Simulation summary

Calculations on KBiCd2F8 (Pmmm) with r²SCAN yield a magnitude of e²qQ/h at the Bi site of 160 MHz, a highest Bi NQR frequency of 26.6 MHz, a cadmium electric field gradient (Vzz) of -2.91 ×10²¹ V/m² and a η of the EFG at Cd of 0.60. Calculations on Ag6InAl (P4/mmm) with r²SCAN yield an elastic constant C11 of 114 GPa, an elastic constant C12 of 87.4 GPa, an elastic constant C13 of 96.7 GPa, an elastic constant C33 of 109 GPa, an elastic constant C44 of 50.1 GPa and an elastic constant C66 of 40.6 GPa. Calculations on GaTi4N3 (P6_3/mmc) with r²SCAN yield a mean interband ε″ (800–2500 nm) of 53. Calculations on Ti4InSnN2 (P-6m2) with r²SCAN yield a bulk modulus K of 151 GPa. With r²SCAN, we obtain for V3Rh5Pd (P6_3/mcm) an on-site magnetic moment m_V of 0.67 Bohr magnetons and an on-site magnetic moment m_Pd of 0.06 Bohr magnetons. Calculations on perovskite ZnGeO3 (Pnma) with r2SCAN shifted to the HSE06 gap yield a long-wavelength limit of the optical refractive index n∞ of 1.99, an electronic part of the relative permittivity (εel) of 3.95, a n at 589 nm of 2.02, a birefringence in the long-wavelength limit of 0.008, a Δn at 589 nm of 0.010 and a constringence of 43. With r2SCAN+rVV10, we obtain for Ca2LaZn2Si2 (R-3m) an ε1 at 633 nm of 2.8 and an imaginary permittivity ε″ at 633 nm of 15. With r²SCAN, we obtain for ordered YSe0.5S0.5 (R3m) an average atomic basin volume of yttrium from Bader analysis of 16.4 Å³, an average atomic basin volume of selenium from Bader analysis of 31.2 Å³ and an average atomic basin volume of sulfur from Bader analysis of 26.9 Å³.